Computed values

Ba$_3$Au$_4$Sb$_4$ (C2/m, no. 12); r²SCAN+rVV10; magnetic moment 0.00 μ_B/atom
Ag$_{16}$Ga$_7$Al$_8$VS$_{32}$ (I-4, no. 82); r²SCANh (remark: the magnetic order is undecided); magnetic moment 0.03 μ_B/atom